Simulation summary

* intermetallic YbCuAl2 [C2/m], Zr_{Yb} center (20-fold site), 1 in every 9 substituted: SevenNet-l3i5 (machine-learned potential) substitution energy 0.23 eV
* TaPt2SSe5 [P3m1]: rev-vdW-DF2 near-Fermi-level density of states (DOS, window half-width ≈ 0.4 eV) 0.271 states/eV per atom